DFT results

Within WC, HfZrS3Se (space group C2/m, #12) (remark: doubtful: it includes the strain energy of another functional's geometry) is found to have an enthalpy of formation of -1.54 eV/atom.
Within PBEsol, Sc5GeS4 (space group I4/m, #87) is found to have a compression modulus of 102 GPa.